We ran LAK on r²SCAN geometries on an O atom (bonded to 3 In and 1 Zn at 1.99 to 2.36 Å) in non-crystalline InGaZnO4 formed by cooling at 3 kelvin per picosecond (quenched sample no. 3, free of defects) (remark: such values missed their lab check; a learned potential made the glass) and found that its ¹⁷O quadrupolar coupling constant C_Q is 3.01 MHz.